{"compound": "Ir(111) slab with a p(2×2) array of O adatoms in threefold fcc positions (¼ monolayer)", "system": "surface Ir atom (bonded to 9 Ir, and to O of the adsorbate; 1.2 Å below the adsorbate-free surface's top heavy atom; one of 2 alike) beside intact adsorbed RuO4, coverage 0.98 per nm²", "method": "PBEsol ΔSCF on r²SCAN+rVV10 geometries", "remark": "its lab check passed, but had no case like this; a bond of the surface opens", "iridium 4f7/2 electron binding energy below the Fermi level after calibration against a single experimental peak [eV]": 60.78, "Ir 4f7/2 binding energy shift relative to the substrate peak [eV]": -0.02}